When ZrNbFe<sub>2</sub> intermetallic (space group No. 38) is calculated with r2SCAN, the cell volume per atom is 15.0 A^3/atom.
When Al<sub>3</sub>P<sub>2</sub>As (space group No. 156) (-0.5% uniaxial strain along [0001]) is calculated with PBE+D3(BJ), the calculated direct band gap is 2.435 eV.